compound & symmetry & case & theory & remark & result \\
\hline
titanium & P6$_3$/mmc, hexagonal & randomly distributed substitutional Al on Ti sites, defect-to-lattice-site ratio 3.1:100 & LDA on PBEsol geometries & - & DOS at E$_F$ 0.95 states/(eV atom) \\
bare Rh(111) surface & - & C atom (bonded to 3 F and C) of intact adsorbed CF3COOH, adsorbed at a surface density of 1.01 × 10¹⁴ per cm² & r²SCAN on r²SCAN+rVV10 geometries & - & Bader effective charge of carbon in the ground state 1.86 e; Bader charge on core-ionised C, counting the hole's positive charge 0.88 e; increase in the adsorbate's Bader electron population with the core hole (an overestimate of the charge transfer) 0.59 \\
gaseous Mg(iPr-amd)2 & - & name: bis(N,N'-diisopropylacetamidinato)magnesium & ωB97M-V without VV10//ωB97X-D3(BJ) & - & dipole moment μ 0.07 D \\
alpha-aluminum oxide & R$\bar{3}$c, rhombohedral & B incorporated on the O sublattice (B$_\text{O}$) & DFT-r2SCAN & - & Q$_{Bader}$(B), q = -2 -2.87 e; Q$_{Bader}$(B), q = -3 -3.44 e \\
the reaction CH3C(O)CHC(O)CH2O* + O* → CH3C(O)CHC(O)CHO* + OH* on Cu(111) & - & - & RPBE//rev-vdW-DF2 & not checked against measurements & reaction energy with each species adsorbed separately -0.04 eV \\
monoclinic HfO2 & P21/c & Cr on Hf's site, charge +1, spin 1/2, about C1 symmetry & DFT-HSE06 & - & total net spin on chromium atoms 1.21 electrons; total net spin on hafnium atoms 0.02 electrons; total net spin on oxygen atoms -0.23 electrons \\
gas-phase dissociative ionization e⁻ + WO2(OiPr)2 → WO2(OiPr) + OiPr⁺ (rearranged) + 2 e⁻ & - & - & PBE0-D3(BJ)//ωB97X-D3(BJ) & not checked against measurements & thermochemical threshold at 0 K 10.31 eV \\
MoOI$_2$* → MoI$_2$* + O* on Mo(111) & - & - & optB88-vdW//rev-vdW-DF2 & the same calculation in rev-vdW-DF2 missed its lab check; a bond is so stretched that an adsorbate may be little more than its pieces & barrier height from the adsorbed reactant to the transition state 0.69 eV \\
gas-phase dissociation AlMe2(OtBu)⁺ → AlMe(OtBu) + CH3⁺ & - & - & ωB97M-V//ωB97X-D3(BJ) & not checked against measurements & E$_{diss}$ at 0 K 4.47 eV \\
the gas-phase dissociation SiCl(NMe2) → Si(NMe2) + Cl & - & - & PBE0-D3(BJ)//ωB97X-D3(BJ) & not checked against measurements & bond dissociation energy at 0 K 4.45 eV \\
SiOCH model surface of methylated a-SiO$_2$ (2.8 Si-CH$_3$/nm², 1.4 OH/nm²) & - & pivalic acid adsorbed, simulation cell cross-section 1.45 nm² & ωB97M-V//r²SCAN+rVV10 & not checked against measurements; one patch of a glass that a learned potential made; the slab may have a lower form & energy of molecular adsorption, with negative values meaning bound -0.92 eV \\
the reaction Pt(CH3)2(CO)2(g) + 1/2 Si2H6(g) → PtSi(s) + 2 CO(g) + 3/2 H2(g) + 2 CH3(g) & - & - & CCSD(T) with measured sublimation enthalpies and rev-vdW-DF2's formation energy of the solid & - & enthalpy of reaction at 298 K 1.44 eV \\
dissociative electron attachment to gas-phase AsF$_2$Br yielding F⁻ and AsFBr & - & - & ωB97M-V//ωB97X-D3(BJ) & not checked against measurements & thermochemical threshold at 0 K 1.35 eV \\
amorphous In-Zn oxide (In:Zn = 5:1) & - & O atom (bonded to 4 In; 3.35 Å from the defect) (the higher in shift of 2 such) at an O vacancy holding one H (charge -1; as H on metal; the missing O was bonded to 3 In; nearest metals In at 1.9 Å, In at 2.0 Å, In at 2.4 Å, In at 2.7 Å and Zn at 4.0 Å) & DFT-r2SCAN & not checked against measurements; a learned potential made the glass; the structure isn't a minimum in HSE06; it may ionize in a larger cell; metals trap two of the electrons, and in HSE06 such forms are almost never as stable as charge +1; without the cell's charged background, about 0.2 eV higher per unit of positive charge; with the core hole its sign may differ & O 1s binding energy shift in the initial-state approximation, relative to the O mean in the pristine film 0.41 eV; initial-state contribution to the O 1s binding energy shift, referenced to the same atom with no defect present -0.23 eV \\
ruthenium & P6$_3$/mmc, hexagonal & kink in the densely packed steps, which alternate between type A and type B, on the (0001) facet, vicinal model: unreconstructed ($\bar{1}$ 3 $\bar{2}$ 18), interkink distance = 6.7 Å, terrace width = 8.4 Å, A and B steps averaged, Ru site average for coordination 6 within 3.15 Å & DFT-PBEsol & - & atomic shift from the bulk-truncated position perpendicular to the vicinal plane (positive toward the vacuum) -0.17 angstrom; average bond length change relative to bulk -3.2 %; centroid of the occupied d-projected DOS with respect to E$_F$ -2.44 eV \\
YRu$_3$B$_2$ & P6/mmm, hexagonal & r2SCAN-relaxed structure & DFT-HSE06 & - & ballistic conductance per unit area across the (0001) plane 0.871 ×10¹⁵ S/m²; ballistic conductance per unit area across the (10$\bar{1}$0) plane 0.615 ×10¹⁵ S/m²; ballistic conductance per unit area across the (11$\bar{2}$0) plane 0.625 ×10¹⁵ S/m²; ballistic conductance per unit area across the (10$\bar{1}$1) plane 0.799 ×10¹⁵ S/m² \\
bcc niobium & - & substitutional Ga (Ga$_\text{Nb}$) & RPBE & the same calculation in PBEsol missed its lab check & isotropic elastic dipole (positive for lattice expansion) -2.9 eV \\
3C-silicon carbide & - & Cl incorporated on the C sublattice (Cl$_\text{C}$), 3C polytype, charge +2, spin 1/2, about Td symmetry, nucleus: C with 4 Si at 1.82 to 1.92 Å, 1.82 Å from the atom with the most spin, mean of 12 alike & r²SCAN on HSE06 geometries & the cell is far too small for this state; in a test radical the isotropic part was over 25% off the all-electron value & carbon-13 contact hyperfine coupling 3.23 MHz; dipolar part of the ¹³C hyperfine interaction, (A∥ − A$_{iso}$)/2 -0.27 MHz \\
clean Ge(100)-p(2×2) with buckled dimers & - & C atom (bonded to H, N and C; one of 2 alike) of intact adsorbed pyridine, adsorbed at a surface density of 0.78 × 10¹⁴ per cm² & r²SCAN ΔSCF on r²SCAN+rVV10 geometries & not checked against measurements & initial-state part of the C 1s shift (relative to C bonded to H, N and C in gaseous pyridine) 1.95 eV \\
gas-phase dissociative electron attachment e⁻ + Si(NMe2)2(OiPr) → Si(NMe2)(OiPr) + NMe2⁻ & - & - & ωB97M-V//ωB97X-D3(BJ) & not checked against measurements & thermochemical threshold at 0 K 1.27 eV \\
Cu substituting for Rh at the Σ5 (310)[001] symmetric tilt grain boundary in CsCl-type RhAl & - & substituting on the most open Rh site, one solute atom per 0.84 nm² & DFT-r2SCAN & not checked against measurements & bulk-to-segregation-site energy difference for the solute, substitutional in bulk RhAl as reference (negative = exothermic segregation) -0.31 eV \\
Co(PF$_2$)(PF$_3$)* dissociation into Co(PF$_2$)* and PF$_3$* on the Al/Co-terminated CoAl(110) surface & - & - & harmonic transition-state theory on RPBE//rev-vdW-DF2 & the saddle has no imaginary mode on a rigid slab; an earlier saddle may be higher & log10(k$_f$/s⁻¹) at 200 °C 9.8; log10(k$_f$/s⁻¹) at 300 °C 10.2; log10(k$_f$/s⁻¹) at 400 °C 10.5; common logarithm of the rate constant of the back reaction in s⁻¹ per site, at 300 °C and unit coverages 9.2 \\
an isolated pair of neutral Li and N atoms & - & lowest electronic state found, spin-unrestricted & scalar-relativistic r²SCAN & - & total spin squared ⟨S²⟩ at an interatomic distance of 0.25 Å 0.00; total spin squared ⟨S²⟩ at an interatomic distance of 0.3 Å 0.00; total spin squared ⟨S²⟩ at an interatomic distance of 0.35 Å 0.00; total spin squared ⟨S²⟩ at an interatomic distance of 0.4 Å 0.00; total spin squared ⟨S²⟩ at an interatomic distance of 0.45 Å 0.00; total spin squared ⟨S²⟩ at an interatomic distance of 0.5 Å 0.00 \\
one Au atom on a free-standing 1H-MoS$_2$ sheet missing one complete MoS_6 trigonal prism & - & adsorption minimum, periodically repeated 74-atom sheet & r²SCAN+rVV10 & - & absolute HOMO level on the vacuum scale, atom side -5.82 eV; E$_{LUMO}$ − E$_{vac}$ (atom side) -5.58 eV \\